[DFT (r2SCAN)] Rb2PbSb2 in Ibam: shear modulus (VRH average) = 5.03 GPa, VRH Young's modulus = 13.52 GPa, Poisson's ratio from the Hill-averaged bulk and shear moduli = 0.344, isotropic aggregate VP = 2.154 km/s, aggregate shear-wave velocity VS = 1.051 km/s
[DFT (r2SCAN)] Hg2Mg2S3Te in Pmmm: formation enthalpy = -0.69 eV/atom
[hybrid DFT (HSE06)] SnSeTe in C2/m, biaxially strained by +1% in the (100) plane, cell otherwise fixed: calculated band-gap energy = 0.00 eV
[DFT (r2SCAN)] NbTiSb in I4mm: bulk elastic modulus = 146 GPa